Calculated properties

Within LAK on r2SCAN geometries, a Zn atom (bonded to 4 O and 1 H; to 4 O without the defect; 2.16 Å from the defect) at interstitial H (charge -1; as H on metal; nearest metals Zn at 1.7 Å, Zn at 2.0 Å, Zn at 2.2 Å, Zn at 3.0 Å and Ga at 3.2 Å) in gallium zinc oxide (amorphous, 1 Ga per 5 Zn) (remark: such values missed their lab check; a learned potential made the glass; usually not the lowest form at this charge) is found to have a quadrupole coupling C_Q of ⁶⁷Zn of 17.6 MHz.
the gas-phase dissociative ionization e⁻ + SiCpMe2 → SiCpMe + CH3⁺ + 2 e⁻ was studied in PBE0-D3(BJ)//ωB97X-D3(BJ) (remark: not checked against measurements), where its thermochemical threshold energy at 0 K equals 12.18 eV.
Within transition-state theory on PBE0-D3(BJ), the gas-phase reaction Ba(OEt)2 → Ba(OH)(OEt) + C2H4 (remark: not checked against measurements) is found to have a log10 of the high-pressure rate constant in s⁻¹ (200 °C) of -13.9, a log10 of the high-pressure rate constant in s⁻¹ (300 °C) of -9.1 and a log10 of the high-pressure rate constant in s⁻¹ (400 °C) of -5.7.
the reaction Rh(C2H4)(Cp)* → Rh(C2H4)* + (Cp)* on Si-terminated MnP-type RhSi(011) (axes b < a < c) was studied in rev-vdW-DF2 (remark: the barrier may be far too high, as the path may not begin at the reactant's lowest pose; DFT didn't follow the whole path), where its Rh-C distance in the transition state (breaking bond) equals 2.27 Å, its magnitude of the transition state's imaginary frequency (rigid slab) equals 59 cm-1, its net Bader charge on the adsorbate in the transition state equals -0.81 e and its zero-point correction to the forward barrier equals -0.05 eV.
HfO$_2$:Ca (Pca2₁, 3.12% cation-site substitution, 1.56% of O sites vacant for charge balance) ((111) layer under equibiaxial strain of 0%, one Hf$_{31}$CaO$_{63}$ special quasi-random cell, domain-wall-free polarization reversal through the tetragonal phase) was studied in DFT (LDA) (remark: the same calculation in r2SCAN+rVV10 missed its lab check; real films switch at far lower fields), where its intrinsic coercive field from the path's steepest slope (forward) equals 14.3 MV/cm and its intrinsic coercive field from the path's steepest slope (backward) equals 12.7 MV/cm.
Within optB88-vdW//rev-vdW-DF2, the reaction NH* → H* + N* on N/Ti-terminated TiN(100) (remark: the same calculation in rev-vdW-DF2 missed its lab check) is found to have an activation barrier from the adsorbed reactant of 2.46 eV.
Within scalar-relativistic CCSD(T), a neutral H atom interacting with a neutral Na atom in vacuum (collision: head-on, energy: CM frame, electronic state: lowest found) (remark: not checked against measurements) is found to have a distance of closest approach (at 1 eV) of 1.180 Å, a distance of closest approach (at 3 eV) of 1.050 Å, a distance of closest approach (at 10 eV) of 0.793 Å, a distance of closest approach (at 30 eV) of 0.519 Å, a distance of closest approach (at 100 eV) of 0.3235 Å and a distance of closest approach (at 300 eV) of 0.1961 Å.
Within HISS, an O vacancy with an extra NH near the interface between amorphous InGaZnO$_4$ and its amorphous SiO$_2$ overlayer (structural model 2) (in the amorphous InGaZnO$_4$, 0.5 Å away from interface 1) (remark: one site in one model; the glass itself may hold the carrier; the passivant doesn't stay bonded at the defect; includes a wider rearrangement of the stack; the same calculation in HSE06 missed its lab check) is found to have a transition level above valence band of amorphous InGaZnO4 (+3/+1) of 0.99 eV.
the Ru monomer at an A step (square microfacet) on Ir(111) was studied in RPBE (remark: the same calculation in r2SCAN+rVV10 missed its lab check on barriers; functionals disagree on its spin), where its hopping barrier on the upper terrace equals 0.291 eV, its hopping barrier along the step's foot equals 1.041 eV, its barrier for descending the step by a hop, from its upper edge equals 0.547 eV, its Ehrlich-Schwoebel barrier by a hop (descent saddle less terrace saddle) equals 0.015 eV, its barrier for descending the step by exchange, from its upper edge equals 0.535 eV and its Ehrlich-Schwoebel barrier by exchange (descent saddle less terrace saddle) equals 0.003 eV.
tetragonal (P42/nmc) Hf0.5Zr0.5O2 with Ti on 6.25% of the cation sites (clamped to the polar phase's (111) plane at -2% biaxial strain, in its own lowest orientation, one quasi-random Hf15Zr15Ti2O64 cell) was studied in DFT-PBEsol (remark: the same calculation in r2SCAN+rVV10 missed its lab check; the tetragonal cell is distorted, and is tetragonal only on average), where its mean static permittivity (at fixed strain) equals 26.7, its static permittivity normal to the film (at fixed strain, with its fourfold axis at about 55° to the film's normal) equals 24.3, its lowest principal static permittivity (at fixed strain) equals 19.0, its middle principal static permittivity (at fixed strain) equals 26.6 and its highest principal static permittivity (at fixed strain) equals 34.6.
A Zn atom (bonded to 5 O at 2.03 to 2.13 Å) in amorphous phase of In-Ga-Zn-O with 4:2:3 cation stoichiometry (quenched sample no. 2, free of defects) was studied in r2SCAN with semicore states (remark: such values missed their lab check; a learned potential made the glass), where its quadrupole coupling C_Q of ⁶⁷Zn equals 7.2 MHz.
Within RPBE//r2SCAN+rVV10, the etch step (*Si)3SiCl + HCl(g) → (*Si)2SiCl2 + *SiH (HCl breaking the Si-Si back bond) on Si(111), with one Cl on each top Si atom (1.15 nm² cell) (remark: not checked against measurements) is found to have an adsorption energy before reaction (negative if bound) of 0.06 eV.
Within r2SCAN+rVV10, the reaction MeOH → OMe* + H* (dissociative adsorption) on bare β-Si3N4(0001) (simulation cell of area 1.50 nm²) (remark: charges from the smooth valence density) is found to have a total Bader charge of the atoms that came from the gas (with the products adsorbed) of -0.29 e.
Within harmonic transition-state theory on r2SCAN+rVV10//rev-vdW-DF2, the reaction AlH3(N(CH3)3)* → AlH3* + N(CH3)3* on Al-terminated θ-CuAl2(001) precovered with 21.9 Cu per nm² (A = 1.46 nm²) (remark: the same calculation in rev-vdW-DF2 missed its lab check on clean surfaces' barriers; the layer has a lower arrangement that the search missed; the barrier may be far too high, as the path may not begin at the reactant's lowest pose; the surface itself rearranges; counts from the reactant's rearranged layer; the top may be too high, as its layer is in a higher form than the reactant's; the layer is metastable; may be too fast, as any rise to the separated fragments isn't counted) is found to have a log10 of the reaction probability per collision from the gas (300 °C) of 0.0.
Within DFT-r2SCAN, an In atom (neighbours O at 2.08, 2.09, 2.12, 2.28 and 2.38 Å; nearest metal In at 3.29 Å; 4.12 Å from the defect) at an O vacancy (charge +1; the missing O was bonded to 4 In; nearest metals In at 1.9 Å, In at 2.2 Å, In at 2.3 Å, In at 2.6 Å and In at 3.6 Å) in am-In$_2$O$_3$ (remark: a learned potential made the glass; it may ionize in a larger cell; this form is never the stable one in HSE06) is found to have a net s spin on the atom (in its PAW sphere) of 0.007 electrons, a net p spin on the atom (in its PAW sphere) of 0.000 electrons and a net d spin on the atom (in its PAW sphere) of 0.001 electrons.
The reaction Al* + F* + CH3OH(g) → Al(OCH3)* + HF(g) at a top Al atom (originally bonded to 4 F and 2 O) on amorphous AlOF (in a rebuilt form of the surface, 1.39 nm² cell) was studied in r2SCAN+rVV10 (remark: not checked against measurements; one site of one small amorphous model), where its reaction energy of the ligand's uptake equals 0.09 eV.
Within scalar-relativistic LDA, a neutral Ga atom interacting with a neutral Hg atom in vacuum (lowest state found, referenced to the free atoms) (remark: not checked against measurements) is found to have an interaction energy (1.4 Å apart) of 32.91 eV, an interaction energy (1.5 Å apart) of 20.84 eV, an interaction energy (1.6 Å apart) of 13.07 eV, an interaction energy (1.8 Å apart) of 4.781 eV, an interaction energy (2 Å apart) of 1.329 eV and an interaction energy (2.2 Å apart) of -0.058 eV.
the aqueous conversion of [Al(C2H6O2)(H2O)5]³⁺ (octahedral, singlet, ligand bound by 1 alcohol OH, protonated at alcohol O and coordinated alcohol O) to [Al(C2H6O2)(H2O)4]³⁺ (octahedral, singlet, ligand bound by 2 alcohol OH, protonated at coordinated alcohol O ×2) (balanced by liquid water; ligand, in any protonation state: ethylene glycol) was studied in ωB97M-V/SMD//B3LYP-D4 with 12 explicit outer waters and a learned potential's vibrations (remark: not checked against measurements; unsure by about 10 kJ/mol), where its standard Gibbs energy change at 25 °C equals 2.0 kJ/mol.
An O atom (neighbours Ga at 1.93 Å (which has 4 O), Zn at 1.97 Å (4 O), Zn at 2.01 Å (4 O), In at 2.33 Å (4 O); 3.27 Å from the defect) at an O vacancy holding one H (charge 0; as H on metal; the missing O was bonded to 1 In, 1 Ga and 1 Zn; nearest metals Ga at 1.9 Å, Zn at 2.3 Å, In at 2.3 Å, Zn at 2.7 Å and In at 3.2 Å) in amorphous InGaZnO4 of low density (5.24 g/cm³) was studied in DFT-r2SCAN (remark: a learned potential made the glass; it may ionize in a larger cell; this form is never the stable one in HSE06), where its net s spin on the atom (in its PAW sphere) equals 0.013 electrons and its net p spin on the atom (in its PAW sphere) equals 0.063 electrons.
Within r2SCAN+rVV10 with HSE06 band edges, Nb$_{\mathrm{In}}$ in InP (remark: such peaks were too low in GaN) is found to have an emission peak if radiative (electron capture at charge +1) of 0.61 eV.
Within LAK + Landauer transport, Al substituting for Ni at the asymmetric 52.2° grain boundary (3 -4 0)/(2 -11 10) (Σ75) in CsCl-type NiAl (lowest arrangement found, 6.5 antisite atoms per nm²) (remark: the same calculation in r2SCAN missed its lab check on pure metals' clean boundaries; may depend on the cell's size; may not be converged) is found to have a specific resistance of 1.03 fΩ m², a mean electron reflection probability (incident from the (3 -4 0) grain) of 51.1 %, a mean electron reflection probability (incident from the (2 -11 10) grain) of 51.6 % and a Landauer conductance per area of 0.5008 ×10¹⁵ S/m².
Within DFT-r2SCAN, HfO$_2$:Gd (6.25 cat%) in the monoclinic P21/c phase with compensating V_O on 1.56% of sites (in-plane lattice fixed to the polar phase's (001) plane at +3% biaxial strain, most stable orientation of this phase, one Hf$_{30}$Gd$_2$O$_{63}$ special quasirandom structure) (remark: not checked against measurements; 4f levels left out) is found to have a calculated band gap (counting any defect levels) of 4.42 eV.
an isolated Mo adatom on Ta(110) with 25% Ir in the top layer was studied in transition-state theory on RPBE with r2SCAN+rVV10's prefactor (remark: not checked against measurements; the added element's arrangement is assumed), where its rate per path of hopping in the easiest direction (25 °C) equals 2.3e-12 s⁻¹, its rate per path of hopping in the easiest direction (100 °C) equals 1.9e-07 s⁻¹, its rate per path of hopping in the easiest direction (250 °C) equals 0.078 s⁻¹ and its rate per path of hopping in the easiest direction (400 °C) equals 100 s⁻¹.
Within RPBE//rev-vdW-DF2, the reaction SiI* → I* + Si* on Ni/Si-terminated NiSi(111) is found to have an activation barrier from the adsorbed reactant of 0.41 eV.
Within rev-vdW-DF2, B absorbed interstitially just under the (0001) surface of Ru (1.7 × 10¹⁴ B atoms/cm², most stable position in the 2.15–4.3 Å depth range) is found to have a height of B above the clean surface's top atoms of -3.10 Å, a distance from B to the nearest Ru of 2.02 Å and a Bader charge of B of -0.02 e.
the reaction 10 Mo(s) + (CH3)3CNH2(g) → 4 Mo2C(s) + Mo2N(s) + 11/2 H2(g) was studied in RPBE//rev-vdW-DF2 (remark: not checked against measurements), where its electronic reaction energy equals 0.59 eV, its reaction free energy with each gas at 1 bar (200 °C) equals -3.14 eV, its reaction free energy with each gas at 1 bar (300 °C) equals -3.65 eV and its reaction free energy with each gas at 1 bar (400 °C) equals -4.18 eV.
HfO$_2$ in the polar orthorhombic Pca2_1 phase ((001) film, 0% epitaxial strain) was studied in r2SCAN+rVV10, where its volume per cation site equals 33.10 Å³, its mean polar displacement of the anions from their fluorite sites equals 0.287 Å and its mean in-plane stress (positive if tensile) equals 0.1 GPa.
Within ωB97X-D3(BJ), gaseous SnH3(NEt2) (name: (diethylamido)trihydridotin) is found to have a Hirshfeld charge on the Sn atom of 0.42 e, a least positive Hirshfeld charge on one lone H on the central Sn of -0.10 e, a most positive Hirshfeld charge on one lone H on the central Sn of -0.09 e and a Hirshfeld charge on the diethylamido ligand of -0.14 e.
N$_{\mathrm{i}}$-N$_{\mathrm{i}}$ in AlN (ground-state structure at each charge state q) was studied in DD-r2SCAN (remark: not checked against measurements), where its transition level above valence band (+2/+1) equals 2.47 eV, its pressure coefficient of the transition level's height above the valence band (+2/+1) equals 0 meV/GPa and its pressure coefficient of the transition level's depth below the conduction band (+2/+1) equals 44 meV/GPa.
Within r2SCAN+rVV10, the band of the rock of CH3 bonded to Si (mixed with the antisymmetric Si-C stretch of CH3 bonded to Si; the 3rd highest in wavenumber of 3 such; one mode per cell) at the reacting site after the step O-H* + SiMe3Cl → O-SiMe2Cl* + CH4 on amorphous SiO$_2$ with a surface OH density of 4.1 nm⁻² (simulation cell of 1.5 nm²) (remark: not checked against measurements; one small patch, and a learned potential made the glass; the product may have lower forms) is found to have an infrared intensity (per cell, field normal to the surface) of 0.1 km/mol.
single Hf adatom on free-standing pristine graphene (at its landing site) was studied in r2SCAN+rVV10, where its Bader charge of Hf equals 0.74 e and its shortest Hf-C distance equals 2.47 Å.
Within harmonic transition-state theory on RPBE//rev-vdW-DF2, the reaction CCHCH2O* + O* → CCHCHO* + OH* on Co(0001) is found to have a log10 of the forward rate constant in s⁻¹ (200 °C, per site at unit coverages) of 2.3, a log10 of the forward rate constant in s⁻¹ (300 °C, per site at unit coverages) of 4.2, a log10 of the forward rate constant in s⁻¹ (400 °C, per site at unit coverages) of 5.6 and a log10 of the backward rate constant in s⁻¹ (300 °C, per site at unit coverages) of 2.3.